compound; symmetry; functional; result
Cd5Cu4Mn; P4/mmm; rSCAN; net magnetic moment μ 0.40 Bohr magnetons per atom
Si2CP4; Aea2; HSE06; distance from carbon to the furthest atom in its first coordination sphere 1.626 Å
PuSbTe; P4/nmm; LDA; E_form -0.89 eV per atom
TaGe; P63/mmc; r2SCAN; atomic volume 21.8 Å³/atom